{"formula": "gas-phase dissociative ionization e⁻ + InMe2(iBu) → InMe2⁺ + iBu + 2 e⁻", "xc": "PBE0-D3(BJ)//ωB97X-D3(BJ)", "remark": "not checked against measurements", "E_th (thermochemical, 0 K) [eV]": 8.26}